Calculated properties

r²SCAN+rVV10 gives KAgCd2Br6 (C2/c) a formation energy of -1.0 eV per atom. r²SCAN shifted to the HSE06 gap predicts that Sr2AmNbO6 (P21/c) has a n(589 nm) nearly ⊥ ab of 2.14, a refractive index n at 10° from [100] (λ = 589 nm) of 2.15 and a n (E ∥ b, λ = 589 nm) of 2.17. r2SCAN predicts that Heusler LaAu2In (Fm-3m) has a minimum Au–In interatomic distance of 3.12 Å and a minimum La–Au interatomic distance of 3.12 Å. r2SCAN gives ordered Mg0.25Cd0.5Zn0.25O (Imma) an elastic modulus c44 of 75.1 GPa, an elastic modulus c55 of 72.1 GPa and an elastic modulus c66 of 53.2 GPa. r²SCAN+rVV10 gives ordered Mg0.5Cd0.5Se (I-42d) an ab-plane effective electron mass of 0.18 m0 and an electron mass parallel to the c-axis of 0.19 m0. r2SCAN gives Cu5SnGe (P4/mmm) a CIE 1976 lightness of 73, a CIE a* of 7, a b* of -2 and a chroma C* of 7. r²SCAN+rVV10 predicts that CaAsSe3 (P1) has an elastic shear modulus of 12.2 GPa, a Young's modulus (Y) of 31.6 GPa, a Poisson ratio of 0.29, a D_calc of 4.44 g/cc, a hydrostatic bulk modulus of 23.3 GPa and a universal anisotropy index A^U of 2.5. r2SCAN gives Ca2Pt3AlGe4 (P-4m2) an unscreened Drude plasma frequency ħω_p of 5.05 eV, a lowest bare plasma energy over all polarisations of 4.01 eV, a first (lowest) plasmon energy of 15.41 eV, a −ε′/ε″ (633 nm) of 0.39, a total solar absorptance of an opaque surface of 41 % and a T_lum (film thickness 10 nm) of 42 %. r²SCAN+rVV10 predicts that PdAu2F6 (P-1) has a minimum Au–F interatomic distance of 1.92 Å and a minimum Pd–F interatomic distance of 1.96 Å. r2SCAN predicts that Sr2PtIrO6 (C2/m) has a hole effective mass mh* at 4° from [001] of 0.59 m0, a hole eff. mass (b direction) of 4.2 m0 and a mh* (4° from a*) of 6.8 m0. r2SCAN gives Sc4NiPd (F-43m) a volume per atom of 19 Å3/atom. r2SCAN gives Ba2CdS2F2 (P-4m2) an E_hull of 17 meV/atom, a crystal binding energy relative to isolated atoms of 4.54 eV per atom and a D_calc of 4.98 g/cc. r²SCAN+U gives Y2CoO5 (Pnma) a minimum Co–O interatomic distance of 1.77 Å and a minimum Y–O interatomic distance of 2.27 Å. r²SCAN shifted to the HSE06 gap predicts that Sn4OF6 (P212121) has an E_onset (direct absorption, α = 1/μm) of 4.46 eV, a computed excess of the optical onset over the energy gap of 0.52 eV, an E_onset (direct absorption, α = 10/μm) of 4.57 eV, a direct absorption coefficient at 589 nm of 0.00 per μm and an ideal solar cell efficiency η (thickness L = 0.5 μm, direct absorption) of 0.0 %. Experiment gives MgSO4·4H2O (P21/c) a formation enthalpy of -595.5 kcal/mol for MgSO4(H2O)4. r²SCAN+rVV10 gives MgSO4·4H2O (P21/c) a formation energy of -1.5 eV per atom. HSE06 predicts that LiMnInF6 (P42nm) has a computed band gap of 4.0 eV.